Calculated properties

Formula; Symmetry; System; Theory; Remark; Result; observed
(11-20) rhombohedral ZnSnBi2 surface; R3m; thickness t = 9.4 Å; DFT-PBE; -; surface energy γ 0.34 J/m^2; -
Tl4H3F; -; ultrathin sheet; DFT-PBE; -; "z_max − z_min of the atomic positions 3.106 Å; cell length a 5.221 Å; mean interatomic distance between fluorine and its 5 nearest neighbouring atoms 2.643 Å; mean interatomic distance between hydrogen and its 5 nearest neighbouring atoms 2.622 Å"; -
tetragonal GeC3Si12; I-4m2; -; DFT-PBEsol; -; "ρ_calc 2.870 g/cm3; nearest-neighbor distance averaged over all atoms 2.079 Å; cell length a 7.132 Å; unit-cell parameter c 10.14 Å; mean interatomic distance between germanium and its 4 nearest neighbouring atoms 2.313 Å; mean interatomic distance between carbon and its 4 nearest neighbouring atoms 2.018 Å"; -
(001) orthorhombic NaTaO3 surface; Pnma; thickness t = 11.1 Å; DFT-PBE; -; VBM depth below vacuum 6.26 eV; -
Cd2Zn6S6TeSe; Pm; -; PET-OMat-S (machine-learned potential); -; "transverse sound velocity v_t of the polycrystalline aggregate 2.330 km s⁻¹; θ_D^el 272.0 K"; -
(10-10) rhombohedral NiFe surface; R-3m; thickness t = 3.6 Å; MACE-MPA-0 (machine-learned potential); -; surface energy γ 2.13 J/m^2; -
monoclinic GaNbS2Se2; Pm; -; PET-OMAD-S+D3(BJ) (machine-learned potential); -; heat of formation -0.67 eV atom⁻¹; -
SnGe2SeTe2; P3m1; (11-20) surface, 4.2 Å film; HSE06@PBE; -; calculated minimum direct band gap 1.421 eV; -
hexagonal Y3TiO6; P-62m; -; DFT-PBEsol; -; "electronic density of states near the Fermi level (within about 0.4 eV) 0.404 states/eV per atom; spin polarisation of the electronic states near the Fermi level 50.58 %; largest atomic spin magnetic moment 0.513 μB"; -
(110) tetragonal WGeSi surface; P4/mmm; thickness t = 4.6 Å; DFT-PBEsol; -; "nearest-neighbor distance averaged over all atoms 2.569 Å; geometric slab thickness excluding atomic radii 3.084 Å; minimum interatomic distance 2.518 Å"; -
rhombohedral Sb3AsSe3; R3m; -; DFT-PBEsol; -; "calculated widest band gap in the vicinity of the Fermi level 0.876 eV; calculated ε(lowest unoccupied) − ε(highest occupied) 0.876 eV"; -
GaSb; P4/mmm; (110) surface, 5.8 Å film; DFT-PBE; -; "nearest-neighbor distance averaged over all atoms 2.809 Å; geometric slab thickness excluding atomic radii 3.808 Å; minimum interatomic distance 2.800 Å"; -
hexagonal WVS2Te2; P-6m2; bromine atom occupying a tellurium lattice site (Br_Te), 1/8 substitution; DFT (LDA); -; "electronic density of states near the Fermi level (within about 0.4 eV) 0.389 states/eV per atom; total spin moment per cell 0.003 μB; largest atomic spin magnetic moment 0.001 μB"; -
1T-PtSe2; P-3m1; ultrathin sheet, 1 ML; DFT-PBEsol; -; VBM depth below vacuum 5.68 eV; -
(100) monoclinic MnFe6 surface; C2/m; thickness t = 13.3 Å; DFT-PBEsol; -; magnetic moment 2.19 μ_B/atom; -
NbMn; R-3m; (10-10) surface, 5.2 Å film; DFT-PBE; doubtful; work function 4.35 eV; -
rock salt NaCl; Fm-3m; -; DFT-PBEsol; -; "cell length a 5.594 Å; ρ_calc 2.218 g/cm3; nearest-neighbor distance averaged over all atoms 2.797 Å; mean interatomic distance between chlorine and its 6 nearest neighbouring atoms 2.797 Å"; a = 5.64 Å (cubic), density = 2.17 g/cm³ (halite, from specific gravity)
Bi2O2Se; I4/mmm; -; PBE0; -; calculated minimum direct band gap 2.909 eV; -
rhombohedral LaSb2FeO6; R3; -; DFT-PBEsol; -; "cell length a 5.955 Å; unit-cell parameter c 14.25 Å"; -
(110) tetragonal CoRhAl2 surface; P4/mmm; thickness t = 4.2 Å; DFT-PBE; -; "electronic density of states near the Fermi level (within about 0.2 eV) 0.968 states/eV per atom; spin polarisation of the electronic states near the Fermi level -42.36 %; largest atomic spin magnetic moment 0.927 μB"; -
orthorhombic BaTiO3; C2221; neutral oxygen monovacancy (VO) (site 4 of 5), 30-site supercell; DFT-PBEsol; -; "mean outward NN displacement Δr around the defect 0.226 Å; maximum host-atom displacement 0.387 Å"; -
(100) tetragonal ZrCuSi2 surface; P4/nmm; thickness t = 5.5 Å; PET-MAD-S 1.6 (machine-learned potential); -; surface energy γ 2.07 J/m^2; -
tetragonal ordered HfGe0.5Si0.5O4; I-4m2; neutral oxygen self-interstitial (O_i), 48-site supercell; DFT-PBEsol; -; maximum host-atom displacement 0.743 Å; -
LaCu2In; -; film with its surfaces parallel to the (110) planes, thickness ~7 Å, Sc replacing the outermost In atoms; DFT-r2SCAN; -; electronic density of states near the Fermi level (within about 0.2 eV) 0.916 states/eV per atom; -